formula, system, functional, remark, Ti 2p3/2 binding energy shift relative to the substrate peak [eV]
bare TiN(100), "surface Ti atom (bonded to 5 N, and to N of the adsorbate; level with the adsorbate-free surface's top heavy atom; one of 2 alike) beside the adsorbed product of the step Zr(NMe2)4 → Zr(NMe2)3* + NMe2*, coverage 0.86 per nm²", PBEsol ΔSCF on r²SCAN+rVV10 geometries, "its lab check passed, but had no case like this; the program warned about the relaxation's electronic state; the product may have lower forms", -0.04